DFT results

- HgGeSe in P2$_1$/m, no. 11, (001) slab: r2SCAN+rVV10 surface energy 0.33 J/m^2
- Li3CrF6 in R3: r2SCAN+U fraction of the positive contribution to thermal expansion canceled by modes with negative Grüneisen parameters at room temperature (r2SCAN+U) 0.00 %
- LaTa$_2$O$_6$ in Pnma, no. 62: r2SCAN meta-GGA lowest of the three principal plasma energies 0.61 eV, second-highest principal plasma energy divided by the highest 0.26, solar absorptance α$_s$ (flat surface) 74 %, T$_{vis}$ (daylight, 10 nm thick film) 94 %, LSPR quality factor −ε′/ε″ (λ = 633 nm) 0.00, reflectance (633 nm) 6 %
- YAgZnTe$_3$ in R3m, no. 160: r2SCAN meta-GGA net magnetic moment μ 0.00 μ_B/atom
- Tl$_5$Fe$_8$Te$_{10}$ in I4/m, no. 87: r2SCAN meta-GGA maximum local moment m$_{max}$ 3.19 μB, magnetization 0.00 T, magnitude of the spin polarization at the Fermi level 0.00 %, ferromagnetic stabilization energy relative to the lowest competing magnetic order -145 meV per magnetic atom
- CaNb$_2$CN$_2$ in P6$_3$/mmc, no. 194, spin-orbit: if heavy: r2SCAN with the coupling to phonons electronic heat capacity coefficient calculated with r2SCAN, after any correction for spin-orbit interaction 4.42 mJ/(mol K²)
- Sn$_6$SiO$_8$ in F-43m, no. 216: r2SCAN meta-GGA incompressibility 43 GPa
- MgGeS2 in P-3m1: HSE06+D3 calculated minimum vertical gap between the valence and conduction bands 0.83 eV, density ρ 3.73 g/cm^3, formation energy with respect to competing phases 98 meV atom⁻¹
- ordered Hf$_{0.5}$Ti$_{0.5}$N in I4$_1$/amd, no. 141, (001) slab: r2SCAN meta-GGA vacuum work function 2.32 eV
- Cu$_4$Re$_6$Te$_3$S$_8$ in R-3c, no. 167: r2SCAN meta-GGA incompressibility 48 GPa
- Rb4TlZr7Ti4Nb7O42 in P1: HSE06 hybrid DFT heat of formation -2.98 eV/atom
- RhSCl in P6$_3$mc, no. 186: vdW-DF-cx heat of formation -0.66 eV/atom
- SrAlSi in P-6m2: r2SCAN meta-GGA net magnetic moment μ 0.00 μ_B/atom
- TaNbSiTe$_4$ in P2$_1$/c, no. 14: HSE06 hybrid DFT calculated bandgap energy 0.36 eV
- ZnGe$_2$F$_6$ in P-3, no. 147, (01-13) slab: r2SCAN meta-GGA surface energy 0.07 J/m^2
- CuGe$_2$P$_3$ in Imm2, no. 44: r2SCAN+rVV10 heat of formation -0.13 eV/atom
- Cs$_2$BiTe$_2$I in P-3m1, no. 164, (01-12) slab: r2SCAN+rVV10 ionization potential 4.43 eV
- HfWRe$_2$N$_6$ in Amm2, no. 38, temperature: 300: Boltzmann equation in PET-MAD, on a structure that the potential relaxed and DFT didn't average lattice thermal conductivity at room temperature from the Boltzmann transport equation with a machine-learned potential 33.40 W m⁻¹ K⁻¹, κ$_L$ along the highest-κ$_L$ direction (BTE, MLIP, 300 K) 39.62 W m⁻¹ K⁻¹, lowest directional lattice thermal conductivity at room temperature from the Boltzmann transport equation with a machine-learning interatomic potential 21.29 W m⁻¹ K⁻¹, anisotropy factor κ$_{lat}$(max)/κ$_{lat}$(min) at room temperature from the BTE with MLIP force constants 1.86, direction-averaged LTC in the isotopically pure limit at room temperature (MLP-based phonon BTE) 34.58 W m⁻¹ K⁻¹, avg. phonon linewidth/frequency (300 K, BTE, ML potential) 0.38 %
- barium uranate in Pbcm, no. 57: r2SCAN+U mean atomic volume 16.2 Å³ per atom
- ordered GeSe$_{0.25}$S$_{0.75}$ in P-1, no. 2: r2SCAN+D4 heat of formation -0.27 eV/atom
- ScCm$_7$Mo$_6$O$_{30}$ in R-3, no. 148: r2SCAN+U modulus of rigidity (G) 60 GPa, Young's modulus 157 GPa
- zirconium in R-3m, no. 166, (11-20) slab: r2SCAN+D4 (remark: perhaps lowered by a distortion) surface energy 1.75 J/m^2; vs experiment: Zr (α (hcp), P63/mmc): mean surface energy = 1.9 J/m²
- Zn$_6$Sn$_5$Sb$_{12}$ in I-43m, no. 217: HSE06 hybrid DFT calculated bandgap energy 0.42 eV
- SrAl$_2$Ge$_2$ in P-3m1, no. 164: r2SCAN+rVV10 mean atomic volume 22.9 Å³ per atom
- Hf$_2$ZrO$_3$ in P-62m, no. 189: r2SCAN meta-GGA heat of formation -2.84 eV/atom
- TaSiN3 in C2/m: r2SCAN meta-GGA ε$_{elec}$ from r2SCAN 7.85
- Er$_{11}$Ga$_2$Si$_{10}$ in Immm, no. 71: r2SCAN+rVV10 density ρ 7.92 g/cm^3, formation energy with respect to competing phases 11 meV atom⁻¹, electronic density of states at the Fermi level N(E$_F$) 0.46 per eV per atom
- tetragonal molybdenum monoboride, (112) slab: r2SCAN meta-GGA vacuum work function 4.76 eV
- LiW$_2$O$_4$I$_2$Br$_3$ in C2/c, no. 15, (100) slab: r2SCAN+rVV10 surface energy 0.10 J/m^2
- MgSnVO$_3$F$_3$ in P2$_1$, no. 4: r2SCANh heat of formation -2.94 eV/atom
- Ba2CuTeO6 in Cmc21, temperature: 300: HSE06 hybrid DFT (remark: without scattering by spins) lattice contribution to the thermal conductivity at room temperature, maximum over all directions (Boltzmann transport, HSE06) 2.30 W m⁻¹ K⁻¹, average isotopically pure lattice thermal conductivity at room temperature (BTE, HSE06) 1.87 W m⁻¹ K⁻¹, lattice contribution to the a-axis thermal conductivity at room temperature (HSE06 + BTE) 2.30 W m⁻¹ K⁻¹, κ$_{ph}$,b (300 K, HSE06 BTE) 1.46 W m⁻¹ K⁻¹, BTE-predicted c-direction phonon thermal conductivity κ$_{ph}$ at room temperature in HSE06 1.84 W m⁻¹ K⁻¹
- Sr$_2$GeI$_2$ in C2/m, no. 12, temperature: 600, bands: hse06: Boltzmann transport at a constant relaxation time (r2SCAN's bands fitted to HSE06's, with spin-orbit coupling) thermopower of the undoped material at 600 K -262 μV/K